HISS gives ScCd3InO6 (space group No. 160) a theoretical widest gap near the Fermi level of 2.575 eV and a theoretical gap between filled and empty levels of 2.575 eV.

DD-RSH-CAM predicts that a Ga-on-In substitution (Ga_In) in InAsS4 (space group No. 82) (1 out of 5) has a theoretical widest gap near the Fermi level of 3.498 eV and a theoretical gap between filled and empty levels of 3.498 eV.

HSEsol gives Mn substituting for Si in chalcopyrite ZnSiP2 (space group I-42d) (1 in 10) a theoretical widest gap near the Fermi level of 0.954 eV, a theoretical gap between filled and empty levels of 0.225 eV, a net spin moment of the cell of 3 μB and a largest spin moment on one atom of 3.742 μB. In experiments on undoped ZnSiP2 (chalcopyrite, I-42d), the band gap is 2.1 eV.

HSE predicts that a Pb-on-Sn substitution (Pb_Sn) in Ba3MnSn2O9 (space group No. 164) (1 out of 4) has a theoretical widest gap near the Fermi level of 1.823 eV, a theoretical gap between filled and empty levels of 1.823 eV, a net spin moment of the cell of 6 μB and a largest spin moment on one atom of 2.779 μB.